Simulation summary

compound  symmetry  case  theory  remark  result  experimental value
triclinic Zr$_{2}$TiGeO$_{8}$  P1  neutral Zr vacancy (site 1 of 2), 36-atom cell  r2SCAN meta-GGA  doubtful  calculated largest E$_{g}$ near the Fermi energy 1.818 eV  -
In5Al3As4Sb4  R3m  -  r2SCAN meta-GGA  -  cell parameter a 4.372 Å; c 85.81 Å  -
monoclinic Ag$_{5}$Cu$_{6}$Al  Cm  neutral Ag on the Cu site (site 1 of 6), 36-atom cell, from the pure elements  HSE06 hybrid DFT  doubtful: it includes the strain energy of another functional's geometry  formation energy E$_{f}$ 0.44 eV  -
MgRh2  -  (10-10) film, about 13 Å thick, with In for the outermost Mg  r2SCAN meta-GGA  -  DOS within ~0.2 eV of E$_{F}$ 0.754 states/eV per atom  -
La2Pd4InAl3  C222  neutral Pd vacancy (site 2 of 3), 30-atom cell  DFT (PBEsol)  -  DOS within ~0.4 eV of E$_{F}$ 0.626 states/eV per atom  -
Sc3Pd2Cu  P4/mmm  -  SevenNet-l3i5 (machine-learned potential)  -  c$_{44}$ 22.36 GPa; ν$_{VRH}$ 0.397; longitudinal wave velocity of the polycrystalline aggregate 4.610 km/s; aggregate shear-wave velocity V$_{S}$ 1.906 km/s; Debye temperature derived from elastic moduli 245.7 K  -
dreyerite (BiVO$_{4}$)  -  (100) surface plane, 3.7 Å film  HISS+SOC  -  IP 8.70 eV  -
Sr4CaTe5  I4/mmm  (110) surface, 9.8 Å film  DFT-LDA  -  CBM depth below vacuum 2.45 eV  -
orthorhombic Cu$_{2}$SnS$_{3}$(110) slab  Cmc2$_{1}$  11.4 Å film  r2SCAN+D3(BJ)  -  CBM depth below vacuum 4.68 eV  -
Ca2LaAlN  P2/m  Zn substituting for Al, 1 in 6  r2SCAN meta-GGA  -  DOS within ~0.4 eV of E$_{F}$ 0.716 states/eV per atom  -
Sn2PtS5Se  Cm  sheet, 2 layers  HISS  doubtful  IP 6.94 eV  -
rhombohedral MnIn$_{2}$SnO$_{6}$  R-3  neutral Cu at an interstitial site, 30-atom cell, from the pure elements  r2SCAN+rVV10  not the ground state; doubtful: it includes the strain energy of another functional's geometry  formation energy E$_{f}$ 2.22 eV  -
hexagonal CaSb  P-62m  neutral Ca self-interstitial, 36-atom cell, Sb-rich  HSE06 hybrid DFT  doubtful: it includes the strain energy of another functional's geometry  formation energy E$_{f}$ 1.67 eV  -
monoclinic ZnMoO$_{4}$  P2/c  substitutional Mn impurity at the Mo site, 1 in 4  HSE06 hybrid DFT  -  calculated largest E$_{g}$ near the Fermi energy 2.470 eV; calculated gap between the highest occupied and lowest unoccupied levels 2.470 eV; net μ$_{spin}$ per cell 1 Bohr magnetons; largest single-site spin moment (m$_{max}$) 2.659 Bohr magnetons  undoped ZnMoO4 (wolframite, P2/c): band gap 3.22 eV
orthorhombic AgSn$_{2}$Bi(001) slab  Cmcm  8.5 Å film  DFT-LDA  doubtful  WF 4.48 eV  -
trigonal Mg$_{3}$Cd$_{2}$HgTe$_{6}$  P3m1  neutral Cd on the Hg site, 48-atom cell, from the pure elements  r2SCAN+SOC  doubtful: it includes the strain energy of another functional's geometry  formation energy E$_{f}$ -0.68 eV  -